Calculated properties

Formula, Space group, System, Theory, Remark, Result
hydroxylated m-ZrO2(-111) slab carrying 4.5 bridging OH per nm², -, "reaction Hf(MeCp)2Me2 → Hf(MeCp)2Me* + Me* (Hf(MeCp)2Me2 = dimethylbis(methylcyclopentadienyl)hafnium), A = 1.33 nm² per cell", HSE06-D3(BJ)//r²SCAN+rVV10, not checked against measurements, "annealed-surface reaction energy, separated reactants to adsorbed products -1.70 eV"
amorphous phase of In-Ga-Zn-O with 5:1:3 cation stoichiometry, -, "In atom (bonded to 5 O; 3.28 Å from the defect) at interstitial H (charge -1; as H on metal; nearest metals Zn at 1.7 Å, Zn at 1.8 Å, Zn at 1.9 Å, In at 3.3 Å and In at 3.3 Å)", HSE06 on r²SCAN geometries, "such values missed their lab check, which had only other elements; a learned potential made the glass; usually not the lowest form at this charge", ¹¹⁵In quadrupole coupling C_Q (eQV_zz/h) -288 MHz
bixbyite diindium trioxide, -, "point defect Sc_In, 24d Wyckoff site with 6 oxygen neighbors, average site–O distance 2.19 Å", DFT-r2SCAN, this charge state isn't settled, distance between Sc and its nearest neighbor O in the +2 charge state 2.08 Å; Sc dopant offset from the lattice site at q = +2 0.21 Å
(101) surface of α-cristobalite SiO2 with a single-silanol density of 4.9 nm⁻², -, "C atom (in C9H23HfN3; bonded to 3 H and N; C-N 1.46 Å) of the adsorbed product of the step O-Hf(NEtMe)3* + H → O-Hf(NEtMe)2(NMeCHMe)* + H2 (earlier: Hf(NEtMe)4 binds at O-H and loses NEtMe as HNEtMe), adsorbed at an areal density of 0.61/nm²", HSE06 ΔSCF on r²SCAN+rVV10 geometries, not checked against measurements; the product may have lower forms, change in C 1s binding energy from its value for C bonded to 3 H and one N in tetrakis(ethylmethylamido)hafnium(IV) vapour 0.45 eV
Si(111) with one H on each top Si atom, -, "etch step (*Si)2SiBr2 + Br(g) → (*Si)SiBr3 + *Si• (Br• breaking the Si-Si back bond; once the site has reacted with 1 HBr), surface area of 1.15 nm² per cell", rev-vdW-DF2//r²SCAN+rVV10, r2SCAN+rVV10 missed its lab check on barriers; its electronic state is in doubt; semilocal DFT tends to lower or remove radicals' barriers; the path was followed in a higher electronic state; the saddle covers only a later part of the step, "forward activation energy, relative to the initial state (IS) 0.00 eV; overall barrier (largest rise from any state to a later one) 0.00 eV"
the gas-phase reaction Bi(OH)2 → Bi(OH) + OH, -, -, a collision-limit estimate on PBE0-D3(BJ), not checked against measurements, "log10 k∞ (s⁻¹), upper bound, 200 °C -11.2; log10 k∞ (s⁻¹), upper bound, 300 °C -6.4; log10 k∞ (s⁻¹), upper bound, 400 °C -3.0"
"splitting of the silicon–nitrogen bond of Si(OH)2-NH in the Si(OH)2NH(SiH2NH) ring, a molecular model of silicon nitride, through H3O⁺-mediated acid hydrolysis in water", -, "3 extra explicit H2O, [etchant] = 1 M, associative pathway", ωB97M-V/C-PCM//B3LYP-D4, this method missed its lab check, "Gibbs free energy of the reactant complex relative to the separated reactants at 25 °C -9.1 kJ/mol; Gibbs free energy change at 25 °C from the separated reactants to transition state 1 (Si-O bond-forming step) -0.3 kJ/mol; G_rel of the 1st intermediate (adduct, T = 25 °C, referenced to separated reactants) -33.6 kJ/mol; Gibbs free energy of the second intermediate (adduct) relative to the separated reactants at 25 °C -32.1 kJ/mol; G(product complex) − G(separated reactants) at 25 °C -120.1 kJ/mol"
gas-phase ion-pair formation e⁻ + SiH(OMe)2 → Si(OMe)2⁺ + H⁻ + e⁻, -, -, r²SCAN-D4//ωB97X-D3(BJ), not checked against measurements, reaction threshold energy from thermochemistry at 0 K 9.52 eV
C on O's site with added H near the interface of amorphous SiO2 on amorphous InGaZnO4 (model 2), -, 1.7 Å into the amorphous SiO2 from interface 1, HISS, one site in one model; one charge is only metastable; the same calculation in HSE06 missed its lab check, 0/-1 CTL referenced to the VBM of amorphous InGaZnO4 4.45 eV
clean AlN(10-10), -, "band of the bend of NH bonded to Al and N (one mode per cell) at the reacting site after the step N2H4(g) → N2H3* + H* (at two bonded surface atoms (bare Al and bare N)), in-plane cell area of 1.2 nm²", DFT-PBEsol, "not checked against measurements; the product may have lower forms; rough, from few k-points", IR intensity per cell summed over both in-plane directions 19 km/mol
elementary step chain-C6* → 2 CCC* over Mo(110), -, chain-C6: a chain of bare carbon atoms, r²SCAN+rVV10//rev-vdW-DF2, not checked against measurements, reaction energy with each species adsorbed separately -0.11 eV
Mo3 Se4, #148, cell and coordinates from the r²SCAN meta-GGA, DFT-r2SCAN, -, Fermi velocity averaged over the Fermi surface 1.61 ×10⁵ m/s
dissociative ionization of gaseous TiCl3Br into TiCl3 + Br⁺ + 2 e⁻ by electron impact, -, -, r²SCAN-D4//ωB97X-D3(BJ), not checked against measurements, reaction threshold energy from thermochemistry at 0 K 15.33 eV
Si_2O≡Si dangling bond near the Si(001)/SiO2 interface, -, "1.2 Å into the Si from interface 1, total charge 0, reaction: Si-H + H′2 → Si-H′ + HH′", HISS + transition-state theory with a kT/h prefactor, one path at one site in one model; the same calculation in HSE06 missed its lab check, "log10(k_forward [s⁻¹]), ZPE included, at 125 °C -15.7; log10(k_forward [s⁻¹]), ZPE included, at 400 °C -3.8; log10(k_reverse [s⁻¹]) at 125 °C, incl. ZPE -7.7; log10(k_reverse [s⁻¹]) at 400 °C, incl. ZPE 0.9"
amorphous phase of In-Ga-Zn-O with 10:1:1 cation stoichiometry, -, "In atom (bonded to 5 O at 2.07 to 2.29 Å), pristine, quenched model 3", r²SCAN with semicore states, "such values missed their lab check, which had only other elements; a learned potential made the glass", ¹¹⁵In quadrupole coupling C_Q (eQV_zz/h) 128 MHz
SiCl3N(CH3)2 adsorbed on Si-terminated PtSi(011) (axes b < a < c), -, -, rev-vdW-DF2, -, "d_min(N–Si), adsorbate N to surface Si 2.11 Å; C–N bond length in the adsorbate 1.51 Å; N–Si bond length in the adsorbate 1.83 Å; longest Si-Cl bond length in the adsorbate 2.05 Å"
"a-InGaZnO4 (low density, 5.53 g/cc)", -, "O atom (bonded to 1 In, 1 Ga and 1 Zn; 2.75 Å from the defect) at an O vacancy (charge +2; the missing O was bonded to 2 In and 1 Zn; nearest metals In at 2.2 Å, In at 2.4 Å, Zn at 2.6 Å, Zn at 3.7 Å and Zn at 3.7 Å)", LAK on r²SCAN geometries, such values missed their lab check; a learned potential made the glass, NQCC C_Q for ¹⁷O 5.11 MHz
"1.56 at.% As-substituted Ge (Fd-3m, impurity density 6.8×10²⁰ cm⁻³)", -, "periodic arrangement of neutral dopant atoms, undoped bulk r2SCAN cell dimensions, without spin-orbit coupling, E_CBM evaluated at L", DFT-r2SCAN, not checked against measurements, "VBM shift upon doping, with host-core alignment -0.062 eV; Bloch character retained by the valence band edge 99 %; proportion of the VBM wavefunction residing on As 1.4 %; ΔE_CBM (doped minus undoped, host cores aligned) -0.084 eV; conduction-band-edge spectral weight after doping 97 %; proportion of the CBM wavefunction residing on As 1.8 %"
a-In-Zn-O (In:Zn = 1:3) containing an O_i defect, -, "at a site where it rests at charge 0 as a peroxide ion, with O bonded to Zn at 1.94 Å, Zn at 2.08 Å, Zn at 2.15 Å, and O bonded to Zn at 1.99 Å, Zn at 2.14 Å, Zn at 2.29 Å", DD-PBE0, "a learned potential made the glass; not checked against measurements, and a related check on crystals missed; a single hole may be bound too weakly; one site in one model; includes a lasting rearrangement of the glass; a lower form of another sort isn't counted", effective correlation energy U -1.56 eV
amorphous silicon oxycarbide with 9% C and no H (modelled as Si42C10O64), -, "reaction Si-C + NH3 → Si-NH2 + H-C of one molecule with one Si-C bond, at one 1.96 Å bond picked for a low product, with the attacked Si bonded to 3 O and 1 C, and the leaving C to 4 Si at angles of 105°, 106° and 127° to the bond", rev-vdW-DF2 on r²SCAN+rVV10 geometries, "barely checked against measurements; the glass is a bond-switching model; probably about 0.2 eV too low, to judge by coupled cluster on molecules; the highest of 3 saddles; a higher saddle may lie on the way", ΔE‡ (relative to the separated gas molecule and glass) 1.96 eV
SiHI2(a) → SiHI(a) + I(a) on the Si-terminated (112) face of the tetragonal polymorph of WSi2, -, -, harmonic transition-state theory on rev-vdW-DF2, "this method missed its lab check on barriers; the path may rise further; only an estimate, as no saddle converged", "log10 of the rate constant of the forward reaction in s⁻¹ at 200 °C 8.5; log10 of the rate constant of the forward reaction in s⁻¹ at 300 °C 9.1; log10 of the rate constant of the forward reaction in s⁻¹ at 400 °C 9.6; log10 of the reverse rate constant in s⁻¹ at 300 °C, per site at unit coverages 4.4"
amorphous phase of In-Ga-Zn-O with 1:3:2 cation stoichiometry, -, "Zn atom (neighbours O at 1.96, 2.00 and 2.00 Å; H at 1.69 and 2.07 Å; nearest metal Ga at 2.94 Å; 1.69 Å from the defect) at an O vacancy holding two H (charge 0; as two H on metals; the missing O was bonded to 1 In, 1 Ga and 2 Zn; nearest metals Zn at 1.7 Å, Ga at 1.9 Å, Zn at 2.3 Å, In at 2.4 Å and Zn at 3.5 Å)", HSE06 ΔSCF on r²SCAN geometries, not checked against measurements; a learned potential made the glass, Zn 2p binding energy relative to the average for zinc in the defect-free film -0.04 eV
reaction Ir(EtCp)(chd)(g) + 13 HCOOH(g) → Ir(s) + 26 CO(g) + 43/2 H2(g), -, "chd: 1,3-cyclohexadiene", RPBE//rev-vdW-DF2, "this method missed its lab check, putting depositions too far uphill", E_elec(products) − E_elec(reactants) 27.04 eV; Gibbs free energy change at 200 °C for gaseous reactants and products each at 1 bar -0.87 eV; Gibbs free energy change at 300 °C for gaseous reactants and products each at 1 bar -5.52 eV; Gibbs free energy change at 400 °C for gaseous reactants and products each at 1 bar -10.20 eV
amorphous oxide of In and Ga in the atomic ratio 3:1, -, "In atom (bonded to 6 O; 2.74 Å from the defect) at an O vacancy holding two H (charge +2; as one H on metal and a hydroxyl; the missing O was bonded to 1 In and 2 Ga; nearest metals In at 1.8 Å, Ga at 1.8 Å, Ga at 2.7 Å, Ga at 2.9 Å and Ga at 3.5 Å)", DFT-r2SCAN, "not checked against measurements; a learned potential made the glass; without the cell's charged background, about 0.2 eV higher per unit of positive charge; with the core hole its sign may differ", initial-state In 1s core-level binding energy shift relative to the In average in the defect-free film 0.45 eV; initial-state In 1s core-level binding energy shift relative to the same atom in the defect-free structure 0.37 eV
M-phase (P21/c) HfO2 (100) film with 4 layers of metal ions and vacuum on both sides, -, no adsorbates, r²SCAN+rVV10, not checked against measurements, "CN_eff (cation layer 1 from the surface, two-face average) 5.3; CN_eff (cation layer 2 from the surface, two-face average) 6.7"
amorphous phase of In-Ga-Zn-O with 1:4:1 cation stoichiometry, -, "O atom (bonded to 3 Ga; 3.71 Å from the defect) at interstitial H (charge -1; as a hydroxyl; nearest metals Ga at 2.4 Å, Zn at 2.5 Å, Zn at 2.5 Å, Ga at 2.8 Å and In at 3.0 Å)", LAK on r²SCAN geometries, "such values missed their lab check; a learned potential made the glass; it may ionize in a larger cell; metals trap two of the electrons, and in HSE06 such forms are almost never as stable as charge +1", NQCC C_Q for ¹⁷O 4.57 MHz
a regular In-O bond near the interface of amorphous Al2O3 on amorphous InGaZnO4, -, "2.0 Å into the amorphous InGaZnO4 from interface 1, total charge 0, reaction: In-O + H2 → In-H + H-O", RPBE, one path at one site in one model; the bonds that change differ from those named; not checked against measurements, "forward energy barrier 0.77 eV; Ea,rev 1.20 eV; reaction energy (negative = exothermic) -0.44 eV"
rock-salt-structured MgO with Mg-site Sr substitution (8 in 16 f.u.), -, "one special quasirandom structure, stress-free, space group P1, pseudo-cubic axes ordered a ≤ b ≤ c", DFT (LDA), not checked against measurements, lattice parameter a 4.610 Å; lattice parameter b 4.780 Å; lattice constant c 4.883 Å; V/Z 26.88 Å^3; largest cell-angle deviation Δθ_max from 90° 1.6 °
an isolated pair of neutral Ga and Tc atoms, -, "lowest electronic state found, classical scattering by the repulsive part of the potential, by centre-of-mass energy", scalar-relativistic PBE0, not checked against measurements, transport cross section at 100 eV 4.24 Å²; transport cross section at 300 eV 2.64 Å²; transport cross section at 1000 eV 1.44 Å²; transport cross section at 3000 eV 0.784 Å²
B1 Nb1 Ru1, #51, "r2SCAN-relaxed structure, b < c < a", r²SCAN+SOC + Boltzmann transport with a constant mean free path, the same calculation in r2SCAN missed its lab check; so anisotropic that a polycrystal's value can lie far from the mean, apparent carrier conc. n_Hall at 295 K (from magnitude of avg. RH) 1.29 ×10²² cm⁻³; carrier Hall mobility normalised to a mean free path of 1 nm at 295 K 3.16 cm²/Vs
perovskite CaHfO3, -, "(001) film at +1% biaxial strain, space group P21/m", DFT-PBEsol, not checked against measurements, energy of the strained cell relative to the stress-free cell 13.8 meV per formula unit; ⟨σ∥⟩ (tension positive) 3.4 GPa
gaseous ZnMePh, -, name: methyl(phenyl)zinc, ωB97M-V//ωB97X-D3(BJ), -, energy of the relaxed cation relative to the cation at the neutral geometry -0.25 eV